First-principles data

Calculations on AsTeCl (101) in Pnma with r2SCAN+rVV10 yield an ionization potential (IP) of 5.80 eV.

With r²SCAN, we obtain for the (01-12) surface of NaN3 in R-3m an ionization potential (IP) of 5.55 eV.

Calculations on TcTe2O6 (100) in Pmmn with r²SCAN yield an ionization potential (IP) of 3.77 eV.

Calculations on zinc silicate-II (110) with GGA-PBEsol yield an ionization potential (IP) of 7.72 eV.

Calculations on the (110) surface of chalcopyrite MgSiN2 in I-42d with r2SCAN+rVV10 yield an ionization potential (IP) of 5.51 eV.

With r²SCAN, we obtain for barium arsenate (0001) in R-3m an ionization potential (IP) of 4.88 eV.

Calculations on chalcopyrite-type BeSiP2 (110) with r²SCAN yield an ionization potential (IP) of 5.84 eV.

Calculations on the (0001) surface of Ge3N4 in R-3m with r²SCAN yield an ionization potential (IP) of 7.02 eV.